First-principles data

crystal; space group; case; observed; theory; calculated band gap [eV]
NaYAu₂As₂; Pnnm; -; -; r²SCAN+rVV10; 0.00
K3OsNb2O6(BO3)2; Pmm2; -; -; HSE06; 2.06
Sc₉Ti₁₆N₃₀; C2/m; -; -; r²SCAN; 0.00
BaZn₅O; Cmcm; NSP calculation; -; r²SCAN; 0.00
Sn₂MoO₄; P4₂/m; -; -; r²SCAN+rVV10; 0.41
Sc₂SnO₅; C2/m; NSP calculation; -; r²SCAN; 4.54
BaReO₃; Pm3̄m; -; -; HSE06; 2.53
Ca₅Fe₆O₁₄; R3̄; -; -; HSE06; 3.44
CuSc3O6; P-1; -; -; r²SCAN; 0.47
SnSe5; C2/m; -; -; r²SCAN+rVV10; 0.49
Fe₂TcO₅; P3̄c1; -; -; HSE06; 2.37
Hf₃In₂Ga; P6₃/mmc; -; -; r²SCAN; 0.00
TaON (tantalum oxynitride); Pca2₁; -; TaON (P21/c): band gap 2.5 eV; HSE06; 2.92
Y₃GeTaCl₅; I4̄m2; -; -; r²SCAN+rVV10; 0.00
SnGe₂Sb; P2₁/m; -; -; r²SCAN+rVV10; 0.00
ZnGaTe₂I; Cm; -; -; HSE06; 2.06
CrGa; R3̄m; -; -; r²SCAN; 0.00
Sc₂Be₆C₄O; R3̄m; -; -; HSE06; 0.96
ScAs3Se6; R-3m; -; -; r²SCAN+rVV10; 0.00
Cd₇CoCr₂₂S₄₀; Cm; -; -; HSE06; 0.99
Al₂RhO₅; P4/mmm; -; -; r²SCAN; 0.00
LaMoN₃; Cm; -; -; HSE06; 0.82
LiY2O3; Cmmm; -; -; HSE06; 0.00
InAl3O6; P21/c; -; -; r²SCAN; 3.54